DFT results

According to r2SCAN+D4, monoclinic WMoS$_8$ [No. 7] has a calculated electronic band gap of 1.6 eV. At the HSE06 with spin-orbit coupling level, orthorhombic LiTl$_2$CuSiTe$_4$ [No. 21] shows a calculated electronic band gap of 0.4 eV. According to r2SCAN, RaAg2Au4 [P-1] has a net magnetization of 0.0 μB per atom. At the r2SCAN level, tetragonal MoO [No. 76] shows a net magnetization of 0.0 μB per atom. According to r2SCAN+rVV10, monoclinic Hg$_4$SiO$_4$ [No. 15] has a net magnetization of 0.0 μB per atom. At the r2SCAN level, orthorhombic SrZr$_2$NbN$_5$ [No. 63] shows a net magnetization of 0.0 μB per atom. According to r2SCAN, hexagonal FeOs [No. 187] has an enthalpy of formation of 0.2 eV per atom. According to r2SCAN, monoclinic GeSi$_2$O$_2$ [No. 3] has a net magnetization of 0.0 μB per atom.